DFT results

GGA-PBEsol run on ordered HfS1.6Se0.4, neutral vacant hafnium site (VHf) (next to 4 S and 2 Se) in a sheet, 30-atom simulation cell (remark: doubtful: the cell, or its vacuum, may be too small for this result) finished: E_vac − EF = 6.35 eV
r2SCAN meta-GGA run on Zr2Pt3Si4 (P21/c), neutral Si vacancy (11-fold site), 36-atom cell finished: mean outward relaxation of the nearest neighbours around the defect = -0.041 angstrom
DD-r²SCANH run on Ag2Cr2O7 (P-1) finished: calculated largest spacing between adjacent energy levels near the Fermi level = 2.676 eV, calculated energy gap between occupied and unoccupied states = 2.676 eV
GGA-PBEsol run on Cu2ZnHfS4 (P-42m) finished: a = 5.406 angstrom, unit-cell parameter c = 5.262 angstrom, density = 5.391 g/cc, nearest-neighbor distance averaged over all atoms = 2.301 angstrom, mean nearest-neighbour (NN) distance of copper for a coordination number of 4 = 2.281 angstrom
HISS run on TaRuPtPd (Pmmm), neutral vacant tantalum site (VTa), 32-atom simulation cell finished: electronic DOS in a window of about ±0.4 eV centered on the Fermi energy = 0.490 states/eV per atom
GGA-PBEsol run on MoRuNi, (010) thin film, thickness t ≈ 8 Å (ordered-cell indices), Co substitution at the outermost Ni sites finished: electronic DOS in a window of about ±0.2 eV centered on the Fermi energy = 1.079 states/eV per atom, spin polarization around the Fermi energy = -17.94 %, largest single-site spin moment (m_max) = 1.274 Bohr magnetons
GGA-PBEsol run on PbCuF4 (C2/m), (010) surface plane, thickness t = 11.5 Å finished: largest single-site spin moment (m_max) = 0.682 Bohr magnetons
PET-OMat-S (machine-learned potential) run on VWMo2Si8 (Cmm2) (remark: without LO-TO splitting) finished: highest Γ-point phonon frequency = 432 1/cm
r2SCAN meta-GGA run on MgCd5S6 (P3m1) finished: a = 4.140 angstrom, unit-cell parameter c = 20.17 angstrom
PET-OMat-S (machine-learned potential) run on ZrTaAg (P4/nmm) finished: modulus of rigidity (Hill average) = 49.11 GPa, Young's modulus (Voigt–Reuss–Hill average) = 129.7 GPa, C11 = 167.8 GPa, C12 = 95.57 GPa, C13 = 98.69 GPa, C33 = 161.0 GPa
GGA-PBEsol run on TaRuGe (P-6m2), (11-20) surface plane, thickness t = 6.4 Å finished: calculated VBM–CBM gap = 0.00 eV
GGA-PBEsol run on HfTa4C2N2 (C2/m) finished: mean atomic volume = 11.9 Å³/atom
rVV10 run on PtInF6 (C2/m) finished: electronic DOS in a window of about ±0.4 eV centered on the Fermi energy = 0.340 states/eV per atom
r²SCAN+SOC run on PtPdIn (C2/m), (010) surface plane, thickness t = 4.1 Å (remark: doubtful) finished: electronic DOS in a window of about ±0.2 eV centered on the Fermi energy = 0.676 states/eV per atom
vdW-DF2 run on Nb (niobium metal) (Fd-3m), (111) surface plane, thickness t = 15.4 Å finished: E_vac − EF = 4.56 eV [measured: Nb (bcc, Im-3m): work function 4.36 eV (single crystal, (111) face)]
r²SCAN+SOC run on Pt3Sn4 (C2/m) finished: electronic DOS in a window of about ±0.2 eV centered on the Fermi energy = 0.303 states/eV per atom